Computed values

- Cs2BaPa2O7 (I4/mmm): DFT-r2SCAN magnetic moment 0.00 μB/atom
- cubic rubidium selenide: DFT-PBE magnetic moment 0.00 μB/atom